{"compound": "CF3CO adsorbed on I-precovered Rh(111) with 4.0 I atoms per nm²", "system": "slab area 1.01 × 10⁻¹⁴ cm² per cell", "method": "optB88-vdW//rev-vdW-DF2", "remark": "the same calculation in rev-vdW-DF2 missed its lab check on clean surfaces", "formation energy (against H2O(g), CH4(g), HF(g) and H2(g)) [eV]": 3.58, "change in adsorption energy from the clean surface (positive if weaker) [eV]": 0.09}
{"compound": "fluorinated (111) surface of cubic bixbyite In2O3, 3.4 F atoms/nm²", "system": "reaction In(Me2amd)* + 2 F* → In vacancy + InF2(Me2amd)(g) (Me2amd = N,N'-dimethylacetamidinate) at a top In atom (originally bonded to 3 O and 3 F), periodic surface cell, 1.78 nm² in area", "method": "rev-vdW-DF2//r²SCAN+rVV10", "remark": "not checked against measurements; a state may be metastable", "desorption energy of the etch product [eV]": 4.65}
{"compound": "Al(Me-amd)Cl* → AlCl* + Me-amd* on the Al/Ni-terminated NiAl(110) surface", "system": "Me-amd: N,N'-dimethylacetamidinate", "method": "rev-vdW-DF2", "remark": "this method missed its lab check; no saddle was found on the path; the top lies below the separated reactants or products", "energy of the proposed path's top above the adsorbed reactant [eV]": 0.51}
{"compound": "Al2O3", "space_group": "#167", "system": "corundum prototype, stretched to equal strain along both in-plane axes of (10-10), perpendicular strain optimized", "method": "r2SCAN", "remark": "past the first instability in r2SCAN", "strain energy (at 12% biaxial strain) [meV/atom]": 276.8}
{"compound": "the gas-phase dissociative ionization e⁻ + Ta(tBu)Cl4 → Ta(tBu)Cl3⁺ (rearranged) + Cl + 2 e⁻", "method": "ωB97M-V//ωB97X-D3(BJ)", "remark": "not checked against measurements", "thermochemical threshold energy at 0 K [eV]": 10.17}
{"compound": "α-quartz SiO2", "system": "Ga_Si–P_Si center, charge -1, spin 1/2, about C1 symmetry, nucleus: O with 1 P at 1.54 Å and 1 Ga at 1.83 Å, 1.54 Å from the atom with the most spin", "method": "HSE06", "remark": "this charge is never the stable one", "isotropic ¹⁷O hyperfine coupling a [MHz]": -16.5, "axial ¹⁷O hyperfine coupling b (A∥ = a + 2b) [MHz]": -6.46, "quadrupole coupling eQVzz/h of ¹⁷O [MHz]": -7.17, "field-gradient asymmetry η": 0.47, "net spin on the atom (in its Voronoi cell) [electrons]": 0.036, "net s spin on the atom (in its PAW sphere) [electrons]": 0.002}
{"compound": "w-AlN", "system": "point defect Ce_Al", "method": "DD-RSH-CAM", "remark": "not checked against measurements", "highest stable charge [e]": 1, "lowest stable charge [e]": 0.00}
{"compound": "gas-phase ion-pair formation e⁻ + Ir(C5Me5)(C2H4)2 → Ir(C2H4)2⁻ + C5Me5⁺ + e⁻", "method": "r²SCAN-D4//ωB97X-D3(BJ)", "remark": "not checked against measurements", "thermochemical threshold energy at 0 K [eV]": 9.41}
{"compound": "gas-phase ion-pair formation e⁻ + SiF2(NEtMe) → SiF(NEtMe)⁺ + F⁻ + e⁻", "method": "ωB97M-V//ωB97X-D3(BJ)", "remark": "not checked against measurements", "thermochemical threshold energy at 0 K [eV]": 9.60}
{"compound": "non-crystalline InGaZnO4 carrying 6.9 OH per nm² of surface", "system": "surface O atom (bonded to H and Ga, and to Si of the adsorbate; 1.1 Å below the adsorbate-free surface's top heavy atom) beside intact adsorbed SiH(NMe2)3, surface coverage 0.86 nm⁻²", "method": "r²SCAN ΔSCF on r²SCAN+rVV10 geometries", "remark": "its lab check passed, but had no case like this; one small patch, and a learned potential made the glass; the surface is metastable, as it has a lower form; at best metastable, as a reacted form is lower", "core-level O 1s binding energy (from the vacuum level of the adsorbate-free surface, calibrated to one measured line) [eV]": 536.42, "core-level O 1s binding-energy shift (relative to the substrate's own line) [eV]": 1.87, "initial-state part of the O 1s shift (relative to the substrate's own line) [eV]": 0.63, "final-state (screening) part of the O 1s shift (relative to the substrate's own line) [eV]": 1.24}
{"compound": "monoclinic ZrO2(-111) with a bridging hydroxyl coverage of 4.5 OH/nm²", "system": "reaction O-Zr(NMe2)3* + H2O → O-Zr(NMe2)2(OH)* + HNMe2 (co-reactant's ligand exchange; following O-H* + Zr(NMe2)4 → O-Zr(NMe2)3* + HNMe2; the grafted Zr is bonded to two O of the surface), slab model with a 1.33 nm² lateral cell", "method": "transition-state theory on rev-vdW-DF2//r²SCAN+rVV10", "remark": "r2SCAN+rVV10 missed its lab check on barriers; a higher saddle may lie on the way; the barrier may be largely the molecule's release from another site", "log10 of the rate of crossing the barrier in s⁻¹ (from the gas at 1 Torr, per free site, 200 °C)": 0.8, "log10 of the rate of crossing the barrier in s⁻¹ (from the gas at 1 Torr, per free site, 300 °C)": 1.0, "log10 of the rate of crossing the barrier in s⁻¹ (from the gas at 1 Torr, per free site, 400 °C)": 1.1, "log10 of the rate constant of crossing the barrier in s⁻¹ (from the adsorbed state, 100 °C)": -2.1, "log10 of the rate constant of crossing the barrier in s⁻¹ (from the adsorbed state, 200 °C)": 1.0, "log10 of the rate constant of crossing the barrier in s⁻¹ (from the adsorbed state, 300 °C)": 3.0}
{"compound": "a single Mn adatom on graphene", "system": "unreacted with the surface", "method": "PBEsol", "remark": "the same calculation in r2SCAN+rVV10 missed its lab check", "binding energy against the free atom (positive if bound) [eV]": 0.48}
{"compound": "CuAu-ordered GaAlAs2", "space_group": "#115", "system": "point defect Zr_Ga, alloy with an ordered atomic arrangement", "method": "HSE06", "remark": "this method missed its lab check on levels", "zero phonon line (hole capture at charge 0) [eV]": 1.21, "relaxation energy (hole capture at charge 0) [eV]": 0.12, "emission peak if radiative (hole capture at charge 0) [eV]": 1.09, "emission width at 300 K (hole capture at charge 0) [eV]": 0.18}
{"compound": "otherwise H-saturated Si(111)", "system": "reaction Si2H6(g) → SiH3* + SiH3* (dissociative adsorption) at two neighbouring top atoms (bare Si and bare Si), slab model with a 1.15 nm² lateral cell", "method": "transition-state theory on HSE06-D3(BJ)//r²SCAN+rVV10", "remark": "r2SCAN+rVV10 missed its lab check on barriers", "log10 of the rate constant of crossing the barrier in s⁻¹ (from the adsorbed state, 800 °C)": 9.1, "log10 of the rate constant of crossing the barrier in s⁻¹ (from the adsorbed state, 1000 °C)": 9.5}
{"compound": "zincite (ZnO)", "system": "point defect Ir_Zn", "method": "r2SCAN", "distance from the Ir atom to its nearest neighbour, O (charge +3) [Å]": 1.87, "displacement of the Ir atom from the lattice site (charge +3) [Å]": 0.29, "distance from the Ir atom to its nearest neighbour, O (charge +2) [Å]": 1.96, "displacement of the Ir atom from the lattice site (charge +2) [Å]": 0.34, "distance from the Ir atom to its nearest neighbour, O (charge +1) [Å]": 2.00, "displacement of the Ir atom from the lattice site (charge +1) [Å]": 0.34}
{"compound": "borosilicate glass with an atomic ratio B:Si = 4:15 (modeled as Si30B8O72)", "system": "reaction Si-O + H2O → Si-OH + H-O of one molecule with one Si-O bond, for the bond with the lowest-energy transition state found", "method": "r²SCAN+rVV10", "remark": "barely checked against measurements; the glass is a bond-switching model; probably about 0.2 eV too low, to judge by coupled cluster on molecules", "activation barrier (from the molecule's lowest state beside the bond) [eV]": 0.57}
{"compound": "loss of one Te atom from Te(NH2) to give NH2 in the gas phase", "method": "CCSD(T)//ωB97X-D3(BJ)", "remark": "not checked against measurements", "bond dissociation energy at 0 K [eV]": 2.17}
{"compound": "TaPd", "space_group": "#129", "method": "PBEsol", "lattice constant a [Å]": 3.279, "lattice constant c [Å]": 5.996}
{"compound": "Cu(hfac)2 adsorbed on Al-terminated θ-CuAl2(001)", "system": "hfac: hexafluoroacetylacetonate", "method": "r²SCAN+rVV10//rev-vdW-DF2", "remark": "the same calculation in rev-vdW-DF2 missed its lab check on binding energies", "harmonic free energy of adsorption at 10 Pa (200 °C) [eV]": -4.98, "harmonic free energy of adsorption at 10 Pa (300 °C) [eV]": -4.66, "harmonic free energy of adsorption at 10 Pa (400 °C) [eV]": -4.33}
{"compound": "β-Si3N4(0001) with 6.0 Cl and 6.0 NH per nm²", "system": "recoil ejection of H from the surface, hydrogen at a depth of 1.01 Å from the slab's highest atom, attached through 1 H–N bond, recoiling perpendicularly outward, 0 K, 1.50 nm² cell", "method": "r²SCAN molecular dynamics", "remark": "not checked against measurements", "outward kinetic energy left to the H once it has escaped (estimated after a recoil of 5.4 eV) [eV]": 0.23, "outward kinetic energy left to the H once it has escaped (estimated after a recoil of 7.292 eV) [eV]": 2.14}
{"compound": "gas-phase reaction Sb(OEt)3 + H2O → Sb(OH)(OEt)2 + EtOH", "method": "ωB97M(2)//PBE0-D3(BJ)", "remark": "not checked against measurements", "reaction enthalpy at 298 K [kJ/mol]": 3.6}
{"compound": "monoclinic HfO2", "system": "point defect Au_Hf, charge +2, spin 1/2, about C1 symmetry, nucleus: O with 3 Hf at 2.15 to 2.20 Å, with the most spin", "method": "HSE06", "isotropic ¹⁷O hyperfine coupling a [MHz]": -49.2, "axial ¹⁷O hyperfine coupling b (A∥ = a + 2b) [MHz]": -120, "quadrupole coupling eQVzz/h of ¹⁷O [MHz]": -13.0, "field-gradient asymmetry η": 0.05, "net spin on the atom (in its Voronoi cell) [electrons]": 0.780, "net s spin on the atom (in its PAW sphere) [electrons]": 0.012}
{"compound": "VN", "space_group": "#187", "system": "vacancy-assisted Co migration, V-site substitutional–vacancy pair, vacancy also on the V site", "method": "PBEsol on r²SCAN geometries", "remark": "the same calculation in r2SCAN missed its lab check", "activation energy of diffusion at a fixed vacancy concentration [eV]": 2.14}
{"compound": "RuTi", "space_group": "#221", "system": "point defect W_Ti", "method": "optB86b-vdW on r²SCAN geometries", "remark": "not checked against measurements", "solution energy (against bulk W and bulk Ti) [eV]": 1.80}